Calculated properties

HfPdNiAl (space group P-6m2), (11-20) surface, 6.2 Å film by DFT-PBEsol -> computed energy gap 0.0 eV
PtTe5 (100) (space group P2/m), 15.3 Å film by hybrid DFT (HSE06) (remark: doubtful) -> density of states N(E) averaged over approximately E_F ± 0.2 eV 0.384 states/eV per atom
Cd2Ir2AlSn3 (space group Cm) by DFT (r2SCAN) -> density 10.27 g/cm³, mean nearest-neighbor separation 2.704 angstrom, a-axis lattice constant 9.807 angstrom, b lattice parameter 4.037 angstrom, lattice parameter c 8.108 angstrom, β (conventional cell) 91.00 deg
SrCo2Ga2 (space group I4/mmm), neutral v_Ga center, 25-atom cell, from the pure elements by hybrid DFT (HSE06) (remark: doubtful: it includes the strain energy of another functional's geometry) -> formation enthalpy -4.6 eV
NaCNS (010) (space group Pnma), 10.0 Å film by DFT (LDA) (remark: doubtful: it includes the strain energy of another functional's geometry) -> surface formation energy 0.3 J m-2
BaAg2BSe4 (space group I-42m) by DFT (r2SCAN) -> a-axis lattice constant 6.870 angstrom, lattice parameter c 7.993 angstrom
YLu3S3O4 (space group Amm2) by DFT (r2SCAN) -> mean Lu–neighbor distance (4 nearest neighbors) 2.217 angstrom
Zr2Pd2AlSb (space group I-42d) by hybrid DFT (HSE06) -> computed energy gap 0.8 eV